Simulation summary

Calculations on Sc₂S₂Se [Immm] with GGA-PBEsol yield a lowest optical phonon at the zone centre (negative if imaginary) of 69.69 cm⁻¹, a mean electronic relative permittivity of 9.225 and a long-wavelength refractive index (mean over directions) of 3.037.
With r²SCAN, we obtain for LiHgBiF₆ [P3] (+1% strain along the [0001] axis, no transverse cell relaxation) a calculated band gap of 3.6 eV.